Fm-3m TaN(100) deposited on Pnma GdGaO3(001) by r²SCAN+rVV10 with HSE06 band edges (remark: this method failed a lab check: a barrier's change between two metals on one substrate; 4f levels left out) -> electron barrier 1.34 eV, hole barrier 4.48 eV
monolayer TiS3 on Mg(0001) by r²SCAN+rVV10 (remark: the sheet didn't stay whole) -> unrelaxed work of separation 6.31 J/m², spacing 1.80 Å, work function of the contact 3.90 eV, change of vacuum level on adding the sheet 0.892 eV
Fm-3m CdF2(111) with a Fm-3m Ag(111) overlayer, fit 2 by r²SCAN+rVV10 -> shortest distance across 2.43 Å, interface dipole -0.323 eV
Fm-3m AgCl(100) on top of Amm2 BaTiO3(100) by r²SCAN+rVV10 with HSE06 band edges -> valence offset (film less substrate) 1.46 eV, conduction offset (film less substrate) 0.301 eV
P21/c LaTaO4(100) with a Fm-3m Pt(110) overlayer by r²SCAN+rVV10 -> shortest distance across 2.07 Å, interface dipole 1.95 eV
F-43m BeTe(110) with a Pnma CaTiO3(001) overlayer by r²SCAN+rVV10 -> work of separation 1.56 J/m², shortest distance across 1.56 Å, interface dipole -2.07 eV
P-3m1 Ta2C(0001) with a Fm-3m Rh(110) overlayer, fit 2 by r²SCAN+rVV10 -> work of separation 6.21 J/m², shortest distance across 2.50 Å, contact potential -0.519 eV
R-3c Al2O3(0001) with a P63/mmc Os(0001) overlayer by r²SCAN+rVV10 (remark: this method failed a lab check: work of separation) -> work of separation 1.97 J/m²
P63/mmc BN(0001) with a Fd-3m YNi2(111) overlayer by r²SCAN+rVV10 -> shortest distance across 2.05 Å, interface dipole 1.09 eV
rhombohedral MgTa4N3 (R-3m) by r2SCAN -> density 13.07 g/cm³, energy above competing phases 67 meV/atom, cohesive energy 7.03 eV/atom, states at Fermi level 0.31 per eV per atom
P2/c GdTaO4(001) with a Fm-3m ZrO2(110) overlayer by r²SCAN+rVV10 -> work of separation 1.98 J/m², shortest distance across 1.92 Å, interface dipole -1.07 eV
TaV5C4 (C2/m) by r2SCAN -> energy of formation -0.5 eV per atom
P3121 BeF2(10-10) on top of Pnma Ca2GeO4(100) by r²SCAN+rVV10 with HSE06 band edges -> valence offset (film less substrate) -3.50 eV, conduction offset (film less substrate) 2.11 eV
P42/mnm ZnF2(100) on top of P2/c MgWO4(010) by r²SCAN+rVV10 with HSE06 band edges -> valence offset (film less substrate) -0.907 eV, conduction offset (film less substrate) 0.433 eV
F-43m ZrCoBi(100) with a Fm-3m SrSe(100) overlayer by r²SCAN+rVV10 -> work of separation 1.45 J/m², shortest distance across 2.61 Å, interface dipole -1.45 eV
P63/mmc BN(0001) on P63/mmc Al5C3N(0001) by r²SCAN+rVV10 with HSE06 band edges -> valence offset (film less substrate) -2.15 eV, conduction offset (film less substrate) 1.07 eV
Pnma LaGaO3(001) on top of Pm-3m LaAlO3(110) by r²SCAN+rVV10 with HSE06 band edges -> valence offset (film less substrate) -0.199 eV, conduction offset (film less substrate) 0.437 eV
ErZrIr6 (P4/mmm) by r2SCAN (remark: 4f moments left out) -> net moment 0.0 μB per atom
Cd2In3Sn3O12 (I213) by r2SCAN -> bulk modulus 164 GPa
tetragonal In3ClF2 (P4/nmm) by HSE06 -> computed least direct gap 2.07 eV, computed band gap with spin-orbit coupling 0.94 eV
Pbcn CaB2O4(101) with an Im-3m Ta(110) overlayer by r²SCAN+rVV10 (remark: this method failed a lab check: work of separation) -> work of separation 1.22 J/m²
ZrWNi6 (P-6m2) by r2SCAN -> energy of formation -0.2 eV per atom
junction between Al0.5In0.5As and In0.375Al0.625As0.875Sb0.125, coherently strained to (001)-oriented InAs by HSE06+SOC -> electron barrier from the first layer into the second 0.133 eV, hole barrier from the first layer into the second -0.127 eV, computed first layer's gap 1.03 eV, computed second layer's gap 1.03 eV
Pca21 HfO2(110) on top of R-3m KPrS2(10-14) by r²SCAN+rVV10 with HSE06 band edges (remark: 4f levels left out) -> valence offset (film less substrate) -2.01 eV, conduction offset (film less substrate) 0.950 eV
1L WSi2N4/Ag(111) interface by r²SCAN+rVV10 with HSE06 band edges (remark: this method failed a lab check: a barrier's change between two contacts, against spectra) -> electron barrier 0.591 eV, hole barrier 2.10 eV
R-3 ScCl3(0001) on top of Fm-3m CaTe(100) by r²SCAN+rVV10 with HSE06 band edges -> valence offset (film less substrate) -4.23 eV, conduction offset (film less substrate) -1.10 eV
P3121 BiPO4(10-10) with a P42/nmc ZrO2(101) overlayer by r²SCAN+rVV10 -> shortest distance across 2.04 Å
Fm-3m BaS(100) with a Fm-3m ZrN(100) overlayer, fit 2 by r²SCAN+rVV10 -> shortest distance across 2.91 Å, interface dipole 0.189 eV
amorphous HfO2 covered by HfRe by r2SCAN (remark: a learned potential made the glass; this method failed a lab check: effective work function on HfO₂) -> effective work function 3.56 eV
R-3m Ba2NF(01-12) with a Fm-3m SrF2(111) overlayer, fit 2 by r²SCAN+rVV10 -> work of separation 0.249 J/m², shortest distance across 2.97 Å, interface dipole -0.380 eV
Y3Si5 on top of InP(110) by r2SCAN -> interface energy -0.0790 J/m²
F-43m GaAs(110) with a Fm-3m SrF2(110) overlayer by r²SCAN+rVV10 -> work of separation 0.652 J/m², shortest distance across 2.03 Å, interface dipole -2.79 eV